Formula, Space group, System, Theory, Remark, Result, measured
ScAgZnAl(110) surface, F-43m, 9.1 Å thick, DFT-HSE06, -, vacuum work function 4.2 eV, -
Ta4WCr, P4/mmm, -, SevenNet-l3i5 (machine-learned potential), without LO-TO splitting, highest phonon wavenumber at q = 0 (without LO–TO splitting) 241 cm-1, -
Cs2TlMnCl6(110) surface, Fm-3m, 7.5 Å thick, PBEsol+DMFT, -, highest long-lived on-site d-electron moment in the paramagnetic (PM) phase 4.072 Bohr magnetons; max. d-shell μ_inst 4.157 Bohr magnetons, -
MnPd2Ga, I4/mmm, -, DFT-PBEsol, -, formation enthalpy -0.4 eV/atom, "MnPd2Ga (L21, Fm-3m): formation enthalpy -218 kJ/mol"
Mg5ZnN4, Pmmn, "C substituting for N (6-fold site), 1 in 16", r2SCAN+D3(BJ), -, theoretical maximum gap around the Fermi energy 0.793 eV; theoretical highest occupied to lowest unoccupied eigenvalue gap 0.793 eV, -
W2Pt4Ni3, C2/m, -, MACE-MPA-0 (machine-learned potential), -, formation enthalpy -0.3 eV/atom, -
Hf5Nb3CN7, Pm, "neutral interstitial carbon (C_i), 32-atom supercell, elemental reference states", DFT-r2SCAN, -, defect formation enthalpy ΔH_f 4.7 eV, -
Cr2Fe5, I4/mmm, -, MEAM (force field), without LO-TO splitting, highest phonon wavenumber at q = 0 (without LO–TO splitting) 288 cm-1, -
NiSnSb, R-3m, -, rMS-RPBEl, -, formation enthalpy -0.2 eV/atom, -
La2Y4Sn3O2, I4/mmm, "neutral antisite yttrium on the tin sublattice (YSn) (8-fold site), periodic cell with 33 atoms", DFT-PBEsol, "doubtful: the average over energy may be far from the value at the Fermi level itself, and can even change the other way", D(E) averaged from about 0.4 eV below to about 0.4 eV above E_F 0.760 states/eV per atom, -
TiRh5As, P4/mmm, "neutral arsenic vacancy defect (VAs), periodic cell with 28 atoms", vdW-DF3-opt2, -, D(E) averaged from about 0.4 eV below to about 0.4 eV above E_F 0.954 states/eV per atom, -
Ag3PO4, R3c, "neutral interstitial hydrogen atom (H_i), periodic cell with 32 atoms", DFT (LDA), -, theoretical maximum gap around the Fermi energy 0.233 eV; theoretical highest occupied to lowest unoccupied eigenvalue gap 0.000 eV, -
Sn2PtS4Se2, -, "neutral S vacancy (site 2 of 4) in a sheet, 27-atom cell", DFT-HSE06, doubtful, E_vac − E_VBM 5.9 eV, -
Cu7Al3(110) surface, C2/m, 10.7 Å thick, DFT-HSE06, -, vacuum work function 4.4 eV, -
scheelite-type KRuO4, -, "potassium-site cesium (CsK), 1 out of 4", PBEsol+DMFT, -, highest long-lived on-site d-electron moment in the paramagnetic (PM) phase 0.613 Bohr magnetons; max. d-shell μ_inst 1.724 Bohr magnetons, -
BaRhAg2In4, R-3m, "(11-20) surface, 11.5 Å film", DFT-PBEsol, -, vacuum work function 3.8 eV, -